{"formula": "Ta8Nb3", "sg": "C2/m", "case": "at 4.5 GPa", "xc": "r2SCAN", "length of lattice vector a [angstrom]": 15.43, "unit-cell parameter b [angstrom]": 4.627, "length of lattice vector c [angstrom]": 5.448, "volumetric mass density [g/cm^3]": 14.74, "⟨d_NN⟩ [angstrom]": 2.817, "minimum distance from Nb to its nearest neighbors [angstrom]": 2.802}
{"formula": "half-Heusler titanium cobalt antimonide", "xc": "PBEsol", "length of lattice vector a [angstrom]": 5.817, "volumetric mass density [g/cm^3]": 7.711, "⟨d_NN⟩ [angstrom]": 2.519, "expt.": "a = 5.872 Å (MgAgAs type (half-Heusler))"}